monoclinic CoPdNi4 [No. 12] / GGA-PBEsol / unit cell dimension a: 10.78 angstrom / lattice constant b: 2.532 angstrom / lattice constant c: 5.059 angstrom / volumetric mass density: 9.895 g/cc / ⟨dNN⟩: 2.454 angstrom / avg. distance from Co to its 12 NNs: 2.511 angstrom
Cu, substitutional Cd, 1/27 substitution / r²SCAN / unit cell dimension a: 3.609 angstrom / average nearest-neighbor distance at the 12-coordinate dopant site: 2.606 angstrom / relative change in mean atomic volume: 2.680 %
YInAl6N8 [Pm], Hg substituting for Al (site 2 of 6), 1 in 12 / r²SCAN / unit cell dimension a: 5.596 angstrom / lattice constant b: 3.265 angstrom / lattice constant c: 10.70 angstrom / average nearest-neighbor distance at the 4-coordinate dopant site: 2.230 angstrom / relative change in mean atomic volume: 2.963 %
rhombohedral BaTiO3 [R3m], Pt substituting for Ti, 1 in 9 / r²SCAN / unit cell dimension a: 5.673 angstrom / lattice constant c: 6.968 angstrom / average nearest-neighbor distance at the 6-coordinate dopant site: 2.038 angstrom / relative change in mean atomic volume: -0.618 %
tetragonal Pd4Cu3As [No. 139], Ga replacing As, 1/4 substitution / r²SCAN / unit cell dimension a: 4.358 angstrom / lattice constant c: 11.46 angstrom / average nearest-neighbor distance at the 14-coordinate dopant site: 2.781 angstrom / relative change in mean atomic volume: -0.503 %
monoclinic Sr3Pd7Ag2 [No. 12], Au replacing Ag, 1/6 substitution / r²SCAN / unit cell dimension a: 9.598 angstrom / lattice constant b: 5.540 angstrom / lattice constant c: 9.529 angstrom / average nearest-neighbor distance at the 6-coordinate dopant site: 2.762 angstrom / relative change in mean atomic volume: 0.022 %
monoclinic Zr2TaMoC4 [No. 10] / r²SCAN / unit cell dimension a: 5.567 angstrom / lattice constant b: 3.209 angstrom / lattice constant c: 5.594 angstrom / volumetric mass density: 8.941 g/cc / ⟨dNN⟩: 2.251 angstrom / avg. distance from Ta to its 6 NNs: 2.232 angstrom
trigonal Sn2S3Se [No. 156], P replacing S (site 1 of 3), 1/12 substitution / r2SCAN+D3(BJ) / unit cell dimension a: 3.732 angstrom / lattice constant c: 11.64 angstrom / average nearest-neighbor distance at the 3-coordinate dopant site: 2.569 angstrom / relative change in mean atomic volume: -1.876 %
K3YCl6 [R-3], I substituting for Cl, 1 in 18 / GGA-PBEsol / unit cell dimension a: 7.814 angstrom / lattice constant c: 18.54 angstrom / average distance from the dopant site to its nearest neighbor: 3.054 angstrom / relative change in mean atomic volume: 1.768 %
tetragonal AgAuGa2Se4 [No. 82] / r²SCAN / unit cell dimension a: 5.960 angstrom / lattice constant c: 11.12 angstrom
rhombohedral TaRe3S4Te4 [No. 160], As replacing S (next to 3 Re), 1/16 substitution / r²SCAN / unit cell dimension a: 7.095 angstrom / lattice constant c: 18.49 angstrom / average nearest-neighbor distance at the 3-coordinate dopant site: 2.481 angstrom / relative change in mean atomic volume: 0.217 %
tetragonal Hf4CoAg [No. 123], Au replacing Ag, 1/4 substitution / r²SCAN / unit cell dimension a: 3.184 angstrom / lattice constant c: 11.30 angstrom / average nearest-neighbor distance at the 12-coordinate dopant site: 3.051 angstrom / relative change in mean atomic volume: -0.185 %
hexagonal PbSe [No. 194] / r²SCAN / unit cell dimension a: 4.229 angstrom / lattice constant c: 7.632 angstrom / volumetric mass density: 8.039 g/cc / ⟨dNN⟩: 3.099 angstrom / avg. distance from Pb to its 6 NNs: 3.099 angstrom [measured: PbSe (rock salt, Fm-3m): density 8.26 g/cm³]
orthorhombic MgSiN2 [Pna21], Mn substituting for Mg, 1 in 8 / r²SCAN / unit cell dimension a: 5.271 angstrom / lattice constant b: 6.457 angstrom / lattice constant c: 4.997 angstrom / average nearest-neighbor distance at the 4-coordinate dopant site: 2.115 angstrom / relative change in mean atomic volume: 0.299 %
Cd3Hg2Zn2S7 [Cm], Al substituting for Hg (site 1 of 2), 1 in 6 / r²SCAN / unit cell dimension a: 6.993 angstrom / lattice constant b: 4.037 angstrom / lattice constant c: 23.58 angstrom / average nearest-neighbor distance at the 4-coordinate dopant site: 2.276 angstrom / relative change in mean atomic volume: -0.744 %
tetragonal MgBi2O6 [No. 136] / r²SCAN / unit cell dimension a: 4.843 angstrom / lattice constant c: 9.761 angstrom [measured: a = 4.826, c = 9.719 Å (trirutile, X-ray diffraction)]